Computed values

Compound  Space group  Case  Theory  Result
Ti6Co7Al16  Fm-3m  Ru substituting for Co (site 1 of 2), 1 in 7  HLE17  DOS within ~0.4 eV of E_F 0.662 states/eV per atom; spin polarisation of the electronic states near the Fermi level -14.23 %; total magnetic moment per cell 3.434 Bohr magnetons; maximum atom-resolved spin moment 0.497 Bohr magnetons
La₂Bi₂O₄I₃Br  No. 107  -  r2SCAN+D3(BJ)  onset energy of strong light absorption (abs. coeff. 10/μm) 3.452 eV; R(589 nm) 19.43 %; index of refraction n for 589 nm light 2.576; imaginary refractive index (589 nm) 0.000; index of refraction n for 193 nm light 1.886; imaginary refractive index (193 nm) 1.593